BrPZn$_2$ (I$\bar{4}$2d, no. 122) / HSE06 / calculated largest energy gap near the Fermi level 2.844 eV / calculated HOMO-LUMO energy gap ΔE$_{HL}$ 2.844 eV
ordered W$_{0.5}$Mo$_{0.5}$S$_2$ (Pc, no. 7), 2D sheet, 1 layer / r2SCAN+D3(BJ) / enthalpy of formation -0.94 eV atom⁻¹